LuScB₂O₆ (space group R3̄, No. 148); hybrid DFT (HSE06) (remark: doubtful: it includes the strain energy of another functional's geometry); E_mix (ref. LuBO₃ and ScBO₃, both R3̄c): -2.006 meV/atom